Simulation summary

When cleavage through a sheet of C on Al sites in the (10-10) plane of AlN [P63mc] (wurtzite structure, 1.62 C per nm² or 1 per 4 primitive cells of the plane, neutral cell, cut between atomic planes 1.79 Å apart, with Al and N outermost on both sides) is calculated with r²SCAN, the traction at a rigid opening displacement of 0.25 Å is 40.1 GPa, the traction at a rigid opening displacement of 0.41 Å is 46.3 GPa, the traction at a rigid opening displacement of 0.45 Å is 46.4 GPa, the traction at a rigid opening displacement of 0.65 Å is 38.6 GPa, the traction at a rigid opening displacement of 0.9 Å is 30.3 GPa and the traction at a rigid opening displacement of 1.4 Å is 17.3 GPa. We ran r²SCAN on mode I cleavage on (100) in zirconium trialuminide (ZrAl3) [I4/mmm] (D0₂₃, 2.00 Å plane spacing across the cut, Zr+Al-terminated on both sides) and found that its traction at a rigid opening displacement of 0.15 Å is 11.6 GPa, its traction at a rigid opening displacement of 0.3 Å is 19.2 GPa, its traction at a rigid opening displacement of 0.45 Å is 23.7 GPa, its traction at a rigid opening displacement of 0.6 Å is 25.6 GPa, its traction at a rigid opening displacement of 0.67 Å is 25.7 GPa and its traction at a rigid opening displacement of 0.8 Å is 25.2 GPa. When cleavage through a sheet of S on N sites in the (100) plane of TiN [Fm-3m] (2.79 S per nm² or 1 per 4 primitive cells of the plane, neutral cell, cut between atomic planes 2.12 Å apart, with Ti and N outermost on both sides) is calculated with r²SCAN, the traction at a rigid opening displacement of 2.2 Å is 2.38 GPa.